When a neutral vacant Al site (VAl) in AlCr$_6$P (space group Pm$\bar{3}$) (calculated in a cell of 32 atoms) is calculated with LAK, the D(E) averaged from about 0.4 eV below to about 0.4 eV above E$_F$ is 0.653 states/eV per atom.